Calculated properties

diamond cubic elemental silicon (space group #227), interstitial Ge atom, charge +1, spin 1/2, about C3v symmetry, nucleus: Si with 4 Si at 2.35 to 2.36 Å, 5.76 Å from the atom with the most spin, mean of 3 alike by HSE06 hybrid DFT (remark: this charge is never the stable one; probably depends on the cell's size) → net spin on the atom (in its Voronoi cell) 0.004 electrons, net s spin on the atom (in its PAW sphere) 0.003 electrons